cobalt indium germanide (Co$_{3}$In$_{2}$Ge) [No. 65] by PET-OMat-S (machine-learned potential) => formation enthalpy 0.1 eV per atom
sodium indium selenide (NaInSe$_{2}$) [No. 164] by GGA-PBEsol => formation enthalpy -0.8 eV per atom
Sn2OF2 [C2/m] by r2SCAN+rVV10 => formation enthalpy -2.0 eV per atom
BaPbZnO$_{2}$Br$_{2}$ [No. 8] by SevenNet-l3i5 (machine-learned potential) => formation enthalpy -1.7 eV per atom
MgAlGaSnAs4 [I-4] by TM => formation enthalpy -0.3 eV per atom
YAgAs [P63/mmc] by HSE06 hybrid DFT (remark: doubtful: it includes the strain energy of another functional's geometry) => formation enthalpy -0.8 eV per atom
yttrium gallium hydride (YGaH$_{6}$) [No. 166] by GGA-PBEsol => formation enthalpy 0.0 eV per atom
Ga5As4Sb [I-4m2] by WC (remark: doubtful: it includes the strain energy of another functional's geometry) => formation enthalpy -0.3 eV per atom
MgBeZn2Te4 [R3m] by r2SCAN meta-GGA => formation enthalpy -0.6 eV per atom
Zn$_{4}$SSe$_{2}$Te [No. 156] by DFT-LDA => formation enthalpy -0.6 eV per atom
CsCl-type CaO by PBEsol+D3(BJ) => formation enthalpy -2.9 eV per atom; vs measured: CaO (Fm-3m): formation enthalpy = -152 kcal/mol, or -3.3 eV/atom (heat of oxidation per mole of metal)
Sn$_{6}$SiC [No. 156] by MS0 => formation enthalpy 0.5 eV per atom
cesium lithium sulfide (CsLiS) [No. 187] by r2SCAN meta-GGA => formation enthalpy -1.3 eV per atom
Mg$_{2}$In$_{2}$BrCl$_{5}$ [No. 139] by r2SCAN meta-GGA => formation enthalpy -1.6 eV per atom
cesium magnesium rhodium chloride (CsMgRhCl$_{6}$) [No. 149] by DFT-LDA (remark: doubtful: it includes the strain energy of another functional's geometry) => formation enthalpy -1.6 eV per atom
cesium tin lead antimonide (Cs$_{4}$Sn$_{3}$PbSb$_{4}$) [No. 156] by HSE06 hybrid DFT => formation enthalpy -0.4 eV per atom
GeV2C2Sn [P3m1] by TPSS (remark: doubtful: it includes the strain energy of another functional's geometry) => formation enthalpy 0.6 eV per atom
Cd3SSe2 [Cc] by GGA-PBEsol => formation enthalpy -0.6 eV per atom
tantalum niobium cobalt silicide (TaNb$_{3}$Co$_{4}$Si$_{4}$) [No. 215] by GAM => formation enthalpy -0.4 eV per atom
TiZr$_{4}$ intermetallic [No. 87] by PET-OMat-S (machine-learned potential) => formation enthalpy 0.1 eV per atom
RuAsSe [No. 14] by HSE06 hybrid DFT (remark: doubtful: it includes the strain energy of another functional's geometry) => formation enthalpy -0.6 eV per atom
lead tin sulfide (PbSn$_{4}$S$_{5}$) [No. 166] by r2SCAN meta-GGA => formation enthalpy -0.5 eV per atom
W$_{2}$Pt intermetallic [No. 140] by N12 => formation enthalpy 0.1 eV per atom
TaNbO$_{2}$I$_{4}$ [No. 8] by DFT-LDA (remark: doubtful: it includes the strain energy of another functional's geometry) => formation enthalpy -1.7 eV per atom